Simulation summary

PBE+D3(BJ) predicts that Ta2W2Se7Te (P1) (+1.6% uniaxial strain along [001]) (remark: doubtful: it relaxed to a cell whose proportions differ from the given one's by over 8%) has a V/N of 21.2 Å3/atom. DFT-PBEsol predicts that Ag2PbSnS4 (C2/m) (uniaxial [100] strain of +0.8%) has a V/N of 20.2 Å3/atom.